{"compound": "triclinic FeCl6", "space_group": "P-1, triclinic", "method": "r²SCAN+U+rVV10", "mean Bader basin volume (Fe) [Å³]": 9.1, "mean Bader basin volume (Cl) [Å³]": 27.0}
{"compound": "Zr4CuZn", "space_group": "I422", "method": "DFT (r2SCAN)", "mean Bader basin volume (Zr) [Å³]": 19.5, "mean Bader basin volume (Cu) [Å³]": 19.0, "mean Bader basin volume (Zn) [Å³]": 19.2}
{"compound": "gadolinium iron garnet (Fe5Gd3O12)", "method": "r²SCAN+U", "mean Bader basin volume (Gd) [Å³]": 13.9, "mean Bader basin volume (Fe) [Å³]": 8.7, "mean Bader basin volume (O) [Å³]": 13.1}
{"compound": "tetragonal InAg4Ba5", "space_group": "P4/mmm, tetragonal", "method": "DFT (r2SCAN)", "mean Bader basin volume (Ba) [Å³]": 30.5, "mean Bader basin volume (Ag) [Å³]": 37.9, "mean Bader basin volume (In) [Å³]": 44.9}
{"compound": "triclinic Al3Ag5", "space_group": "P1, triclinic", "method": "DFT (r2SCAN)", "mean Bader basin volume (Ag) [Å³]": 19.0, "mean Bader basin volume (Al) [Å³]": 12.2}
{"compound": "rhombohedral CuNaF2", "space_group": "R-3m, rhombohedral", "method": "DFT (r2SCAN)", "mean Bader basin volume (Na) [Å³]": 7.5, "mean Bader basin volume (Cu) [Å³]": 17.8, "mean Bader basin volume (F) [Å³]": 15.1}
{"compound": "orthorhombic PdRu2Sc8", "space_group": "Imm2, orthorhombic", "method": "DFT (r2SCAN)", "mean Bader basin volume (Sc) [Å³]": 13.4, "mean Bader basin volume (Ru) [Å³]": 39.6, "mean Bader basin volume (Pd) [Å³]": 37.2}
{"compound": "tetragonal Pt3TaCa2Ge4", "space_group": "P-4m2, tetragonal", "method": "DFT (r2SCAN)", "mean Bader basin volume (Ca) [Å³]": 13.5, "mean Bader basin volume (Ta) [Å³]": 16.7, "mean Bader basin volume (Pt) [Å³]": 25.1, "mean Bader basin volume (Ge) [Å³]": 17.9}
{"compound": "trigonal Ni12Y2P7", "space_group": "P-3, trigonal", "method": "DFT (r2SCAN)", "mean Bader basin volume (Y) [Å³]": 13.4, "mean Bader basin volume (Ni) [Å³]": 10.8, "mean Bader basin volume (P) [Å³]": 14.6}
{"compound": "orthorhombic Pt3Ir3Zr2", "space_group": "Pmmm, orthorhombic", "method": "DFT (r2SCAN)", "mean Bader basin volume (Zr) [Å³]": 11.1, "mean Bader basin volume (Ir) [Å³]": 17.3, "mean Bader basin volume (Pt) [Å³]": 17.4}
{"compound": "monoclinic BiSb5", "space_group": "Cc, monoclinic", "method": "r²SCAN+rVV10", "mean Bader basin volume (Bi) [Å³]": 31.8, "mean Bader basin volume (Sb) [Å³]": 31.6}
{"compound": "tetragonal Ga3KRb", "space_group": "I4/mmm, tetragonal", "method": "DFT (r2SCAN)", "mean Bader basin volume (Rb) [Å³]": 30.2, "mean Bader basin volume (K) [Å³]": 23.3, "mean Bader basin volume (Ga) [Å³]": 29.6}